First-principles data

r2SCAN+rVV10 shifted to the HSE06 gap gives CdKCsBr4 in P21/m a direct absorption edge (α = 1 μm⁻¹) of 4.51 eV, a calculated blueshift of the absorption onset from the bandgap of 0.07 eV, a direct absorption edge (α = 10 μm⁻¹) of 5.19 eV, a linear absorption coefficient (direct transitions, 589 nm) of 0.00 per μm and an ideal PCE at 0.5 μm absorber thickness (direct transitions only) of 0.0 %.

r²SCAN predicts that Au4Ag5Pd2 in P2/m has a mean imaginary dielectric constant ε₂ due to interband transitions at wavelengths of 800 to 2500 nm of 30.